Calculated properties

r2SCAN with half a core hole predicts that an O atom (of a hydroxyl; neighbours Zn at 1.97 Å (which has 5 O), In at 2.13 Å (6 O); H at 0.984 Å; 0.98 Å from the defect) at interstitial H (charge +1; as a hydroxyl; nearest metals Zn at 2.3 Å, In at 2.6 Å, Ga at 2.6 Å, Zn at 2.7 Å and In at 3.0 Å) in a-InGaZnO4 (cooling rate 270 K/ps) (1 eV broadening, energy scale calibrated to ZnO's measured peak) (remark: such values missed their lab check; a learned potential made the glass) has a rising-edge energy at 0.25 Mb in the O K-edge absorption spectrum of 532.63 eV, an O K-edge XAS centroid (528–548 eV) of 540.10 eV, a location of the 1st of 4 maxima in the O K-edge absorption cross-section of 535.3 eV, an O K-edge XAS peak position (peak 2 of 4) of 539.2 eV, an O K-edge absorption peak energy (3rd of 4 peaks) of 541.7 eV and a position of the 4th of 4 absorption peaks at the O K edge of 545.3 eV. r2SCAN with half a core hole gives an O atom (of a hydroxyl; neighbours Zn at 1.94 Å (which has 5 O), In at 2.11 Å (5 O); H at 1.017 Å; 1.02 Å from the defect) at interstitial H (charge +1; as a hydroxyl; nearest metals Zn at 2.3 Å, In at 2.4 Å, Ga at 2.5 Å, Zn at 2.7 Å and In at 3.0 Å) in amorphous In-Ga-Zn-O (In:Ga:Zn = 4:2:3) (1 eV broadening, energy scale calibrated to ZnO's measured peak) (remark: such values missed their lab check; a learned potential made the glass; includes a lasting rearrangement of the glass) a rising-edge energy at 0.25 Mb in the O K-edge absorption spectrum of 533.22 eV, an O K-edge XAS centroid (528–548 eV) of 540.19 eV, a location of the 1st of 3 maxima in the O K-edge absorption cross-section of 535.4 eV, an O K-edge XAS peak position (peak 2 of 3) of 537.1 eV and an O K-edge absorption peak energy (3rd of 3 peaks) of 541.7 eV. LAK with a full core hole on r2SCAN geometries predicts that an O atom (of a hydroxyl; neighbours Zn at 1.96 Å (which has 4 O), In at 2.20 Å (6 O), In at 2.63 Å (6 O); H at 0.997 Å; 1.0 Å from the defect) at interstitial H (charge +1; as a hydroxyl; nearest metals Zn at 2.4 Å, In at 2.5 Å, In at 2.8 Å, In at 3.0 Å and In at 3.1 Å) in amorphous In-Ga-Zn-O (In:Ga:Zn = 5:1:3) (1 eV broadening, energy scale calibrated to ZnO's measured peak) (remark: such values missed their lab check; a learned potential made the glass) has a rising-edge energy at 0.25 Mb in the O K-edge absorption spectrum of 533.28 eV, an O K-edge XAS centroid (528–548 eV) of 539.32 eV and an E_peak of the O K-edge absorption (single peak) of 538.6 eV. r2SCAN with a full core hole predicts that an O atom (neighbours Ga at 1.90 Å (which has 5 O), In at 2.01 Å (5 O), In at 2.07 Å (6 O)) in amorphous In-Ga-Zn-O (In:Ga:Zn = 4:1:1) (defect-free, quenched sample 3, 1 eV broadening, energy scale calibrated to ZnO's measured peak) (remark: such values missed their lab check; a learned potential made the glass) has a rising-edge energy at 0.25 Mb in the O K-edge absorption spectrum of 531.76 eV, an O K-edge XAS centroid (528–548 eV) of 538.52 eV, a location of the 1st of 2 maxima in the O K-edge absorption cross-section of 534.0 eV and an O K-edge XAS peak position (peak 2 of 2) of 537.4 eV.